{"compound": "PuSn3", "space_group": "Pm-3m", "method": "DFT-HSE06", "remark": "not the ground state", "elastic stiffness constant C44 [GPa]": 43.19, "maximum atom-resolved spin moment [μ_B]": 5.182, "Poisson's ratio (Hill)": 0.292, "longitudinal wave velocity of the polycrystalline aggregate [km s⁻¹]": 3.292, "transverse acoustic velocity vT in polycrystalline form [km s⁻¹]": 1.784, "Debye characteristic temperature from elastic data [K]": 201.8}
{"compound": "GaMnHfC", "space_group": "P6̄m2, #187", "method": "MACE-MPA-0 (machine-learned potential)", "elastic stiffness constant C44 [GPa]": 88.31, "Poisson's ratio (Hill)": 0.257, "longitudinal wave velocity of the polycrystalline aggregate [km s⁻¹]": 4.669, "transverse acoustic velocity vT in polycrystalline form [km s⁻¹]": 2.670, "Debye characteristic temperature from elastic data [K]": 370.2}
{"compound": "Ta2IrO6", "space_group": "P-3m1", "method": "SevenNet-l3i5 (machine-learned potential)", "elastic stiffness constant C44 [GPa]": 108.4, "Poisson's ratio (Hill)": 0.322, "longitudinal wave velocity of the polycrystalline aggregate [km s⁻¹]": 5.175, "transverse acoustic velocity vT in polycrystalline form [km s⁻¹]": 2.652, "Debye characteristic temperature from elastic data [K]": 401.2}
{"compound": "CrLiK₂H₆", "space_group": "P3̄m1, #164", "method": "DFT-PBEsol", "elastic stiffness constant C44 [GPa]": 3.61, "maximum atom-resolved spin moment [μ_B]": 2.844, "E_MAE (easy axis > 0) [meV atom⁻¹]": -0.009, "MAE density (easy axis if positive) [MJ/m³]": -0.104, "orbital moment m_orb of the most strongly magnetic element [μ_B]": -0.014, "Poisson's ratio (Hill)": 0.257}
{"compound": "Cu₂AgNi₂", "space_group": "I4mm, #107", "method": "PET-OMat-S (machine-learned potential)", "elastic stiffness constant C44 [GPa]": 77.19, "Poisson's ratio (Hill)": 0.345, "longitudinal wave velocity of the polycrystalline aggregate [km s⁻¹]": 4.748, "transverse acoustic velocity vT in polycrystalline form [km s⁻¹]": 2.309, "Debye characteristic temperature from elastic data [K]": 332.4}
{"compound": "Cu₂TeI₆", "space_group": "R3̄, #148", "method": "PET-MAD-S 1.6+D3(BJ) (machine-learned potential)", "elastic stiffness constant C44 [GPa]": 5.92, "Poisson's ratio (Hill)": 0.282}
{"compound": "ZrSn₂O₄", "space_group": "P4₂/mbc, #135", "method": "DFT-PBEsol", "elastic stiffness constant C44 [GPa]": 20.81}
{"compound": "Be2Zn3SSe4", "space_group": "R3m", "method": "MACE-MPA-0 (machine-learned potential)", "elastic stiffness constant C44 [GPa]": 27.48, "Poisson's ratio (Hill)": 0.295, "longitudinal wave velocity of the polycrystalline aggregate [km s⁻¹]": 4.836, "transverse acoustic velocity vT in polycrystalline form [km s⁻¹]": 2.606, "Debye characteristic temperature from elastic data [K]": 315.9}